Simulation summary

BaSrCuO₂Se (space group I4/mmm), (001) plane strained biaxially by +1.5%, remaining dimensions unchanged by r²SCAN → density of states within about 0.4 eV of the Fermi energy 0.353 states/eV per atom, E_strain 5.816 meV per atom, half-trace of the in-plane stress tensor (compression negative) 3.027 GPa
Nb2RuAl3 (space group P63/mmc) by r²SCAN → density of states within about 0.4 eV of the Fermi energy 0.621 states/eV per atom
IrWO4 (space group I41md) by TPSS → density of states within about 0.4 eV of the Fermi energy 0.453 states/eV per atom
ZnCdGeSiAs₄ (space group I4̄) by optB88-vdW → density of states within about 0.4 eV of the Fermi energy 0.168 states/eV per atom
MgMnPt2 (space group Pmmm) by r²SCAN → density of states within about 0.4 eV of the Fermi energy 0.286 states/eV per atom, maximum atom-resolved spin moment 4.210 μB
GaAl₆N₃As₄ (space group R3m) by GGA-PBEsol → density of states within about 0.4 eV of the Fermi energy 0.106 states/eV per atom
Zr₆Ni₂ON (space group C2/m) by r²SCAN → density of states within about 0.4 eV of the Fermi energy 0.591 states/eV per atom, highest phonon frequency at q = 0 for the cell used in the calculation 494.7 1/cm, enthalpy of mixing ΔH_mix from the Cmcm end members Zr₃NiO and Zr₃NiN -5.959 meV per atom
Zr₅ScC₃ (space group Cm) by r²SCAN → density of states within about 0.4 eV of the Fermi energy 0.495 states/eV per atom, highest phonon frequency at q = 0 for the cell used in the calculation 572.5 1/cm, enthalpy of mixing ΔH_mix from the R3̄m end members Sc₂C and Zr₂C -7.379 meV per atom